Calculated properties

Ru(0001) deposited on orthorhombic perovskite-structured NaTaO3(001) | r2SCAN+rVV10 (remark: this method failed a lab check: a work of adhesion's change between two substrates) | W_sep 1.29 J/m² | W_adh (upper limit 2 × metal surface energy) 1.29 J/m² | angle of contact 127 degrees
β-(AlxGa1−x)2O3 (x = 0.625)/β-Al1.25In0.25Ga0.5O3 interface (substrate: β-Al1.25Ga0.75O3(001)) | a dielectric-dependent hybrid + spin-orbit coupling (remark: this method failed a lab check: barrier for holes) | band offset VBM(β-Al1.25Ga0.75O3) − VBM(β-Al1.25In0.25Ga0.5O3) -0.055 eV
Fe(110) [Im-3m]/Sc2O3(110) [Ia-3] junction | r2SCAN+rVV10 (remark: this method failed a lab check: work of separation) | W_sep 1.53 J/m²
ZrO2(001) [P4_2/nmc]/PbTiO3(100) [P4mm] junction | r2SCAN+rVV10 | W_sep 1.41 J/m² | shortest nearest-neighbour distance across the interface 1.92 Å | interfacial dipole 0.81 eV
MoP(0001) [P-6m2]/MnO2(110) [P4_2/mnm] junction | r2SCAN+rVV10 (remark: this method failed a lab check: work of separation) | W_sep 3.70 J/m²
C49-TiSi2 on Si(001), with segregated B | DFT (r2SCAN) | interface energy 1.47 J/m²
MgO(100) [Fm-3m]/TiN(100) [Fm-3m] junction | r2SCAN+rVV10 (remark: an idealized interface; this method failed its lab check) | reciprocal of the relaxed-ion interface capacitance per unit area 0.6 m²/F | relaxed-ion equivalent oxide thickness change ΔEOT 0.2 Å
largely disordered Ca3Lu/ZrO2 stack, with 7 interfacial O atoms per nm² | DFT (r2SCAN) (remark: a learned potential made the glass) | vacuum work function of the separated metal slab 3.258 eV